Crystal  Space group  Case  Functional  Remark  Surface energy [J/m²]
Cr2B  Fddd  (010) surface, 3.6 Å film  HSE06  doubtful: it includes the strain energy of another functional's geometry  3.59